First-principles data

| Formula | Symmetry | Case | experiment | Functional | Net moment [μB/atom] |
|---|---|---|---|---|---|
| PtCuNi | Imma | at 4.5 GPa | - | DFT-HSE06 | 0.24 |
| CoPd3 | Cmmm | - | CoPd3 (phase not stated): saturation moment per atom 0.85 μB (extrapolated to 0 K and infinite field, magnetic induction) | DFT-PBEsol | 0.76 |